DFT results

- hexagonal La₃AuGa₃Ge₂(101̄0) surface (space group P6̄2m), 12.6 Å slab: N12 (remark: doubtful: it includes the strain energy of another functional's geometry) surface formation energy 1.0 J/m²
- K4OBr2 (space group I4/mmm), (100) surface, 7.7 Å film: SevenNet-0 (machine-learned potential) surface formation energy 0.2 J/m²
- Rh2Zn4GeSi (space group P-6m2), (11-20) surface, 4.1 Å film: r2SCAN+SOC (remark: doubtful: it includes the strain energy of another functional's geometry) surface formation energy 1.4 J/m²
- trigonal Cd₂HgSe₂Te(112̄0) surface (space group P3m1), 6.6 Å slab: PBEsol surface formation energy 0.3 J/m²
- monoclinic Y₂Pt₂In₃(001) surface (space group C2/m), 13.6 Å slab: PET-MAD-S 1.6 (machine-learned potential) surface formation energy 1.2 J/m²
- trigonal MnIr₃Al₂(101̄0) surface (space group P3̄m1), 7.3 Å slab: MACE-MPA-0 (machine-learned potential) surface formation energy 2.3 J/m²
- tetragonal MoIr₃Al₂(110) surface (space group P4/mmm), 6.1 Å slab: vdW-DF3-opt1 (remark: doubtful: it includes the strain energy of another functional's geometry) surface formation energy 2.8 J/m²
- LaIrRhSb2 (space group P4/nmm), (100) surface, 9.1 Å film: PBEsol surface formation energy 1.0 J/m²
- tetragonal Sc₃Ru₂Au(101) surface (space group P4/mmm), 12.3 Å slab: r2SCAN surface formation energy 2.1 J/m²
- tetragonal Mg₄VO₅(001) surface (space group I4/m), 4.2 Å slab: PBEsol (remark: not the ground state) surface formation energy 1.0 J/m²
- ZrAuZn2 (space group Fm-3m), (110) surface, 6.7 Å film: PBEsol surface formation energy 1.4 J/m²
- Sc3RhAl3Si2 (space group P-62m), (10-10) surface, 22.8 Å film: HSE06 (remark: doubtful: it includes the strain energy of another functional's geometry) surface formation energy 1.6 J/m²